Computed values

crystal  space group  method  mean interatomic distance between boron and its 4 nearest neighbouring atoms [Å]
B2 Ga3 In1 P6  C2  r2SCAN  2.030
B2 Ga3 In3 N8  Cm  PBE  1.932
Al3 B1 In2 N6  P1  PBEsol  1.622
Al1 B1 Ga3 In1 P6  P1  r2SCAN  2.040